Simulation summary

formula & symmetry & method & remark & formation energy per atom [eV atom⁻¹] \\
\hline
Lu$_6$IrTe$_2$ (lutetium iridium telluride) & P-62m, #189 & MACE-MPA-0 (machine-learned potential) & - & -0.87 \\
BiTaO4 & P-1 & DFT-LDA & doubtful: it includes the strain energy of another functional's geometry & -2.59 \\
Zr$_6$CuAs$_2$ (zirconium copper arsenide) & P-62m, #189 & DFT-LDA & doubtful: it includes the strain energy of another functional's geometry & -0.72 \\
HfTa$_2$Se$_6$ (hafnium tantalum selenide) & C2/m, #12 & rVV10 & - & -0.89 \\
CdSiSb2 & I-42d & DFT-LDA & - & 0.13 \\
Ba2In2O5 & P4/mmm & WC & doubtful: it includes the strain energy of another functional's geometry & -2.13 \\
Zr$_2$Zn$_3$ intermetallic & Fdd2, #43 & optPBE-vdW & doubtful: it includes the strain energy of another functional's geometry & -0.23 \\
Ba$_5$RhAu$_2$ intermetallic & Pbam, #55 & DFT (PBEsol) & - & -0.44 \\